PdAu9Ag2 (P4/mmm), Pd_{Ag} (q = 0) defect, 24 atoms per supercell, pure elements as reference by r2SCAN => defect formation energy -0.18 eV
Ba6Mg7 (R-3m), neutral Mg vacancy (6-fold site), 26-atom cell, Mg-rich by r2SCAN => defect formation energy 1.15 eV
Pd3NiSi4 (Pm), V_{Ni} (q = 0) defect, 32 atoms per supercell, pure elements as reference by HSE06 (remark: doubtful: it includes the strain energy of another functional's geometry) => defect formation energy 2.02 eV
InB5N4As2 (Cm), V_{B} (q = 0) defect (site 2 of 5), 36 atoms per supercell, pure elements as reference by PET-OMat-S (machine-learned potential) => defect formation energy -0.94 eV
Mn3FeSi4 (R3), V_{Si} (q = 0) defect (next to 1 Fe, 6 Mn and 6 Si), 32 atoms per supercell, pure elements as reference by PBEsol => defect formation energy 3.38 eV
Zn8S5Te3 (Cm), Te_{S} (q = 0) defect (site 2 of 5), 32 atoms per supercell, pure elements as reference by PET-MAD-S 1.6 (machine-learned potential) => defect formation energy 1.10 eV
CaCu6Al6 (C2/m), V_{Al} (q = 0) defect (site 3 of 3), 26 atoms per supercell, pure elements as reference by r²SCAN+D3(BJ)-ATM => defect formation energy 2.05 eV
RbMnP (P4/nmm), neutral H interstitial, 24-atom cell, from the pure elements by HSE06 (remark: doubtful: it includes the strain energy of another functional's geometry) => defect formation energy 0.00 eV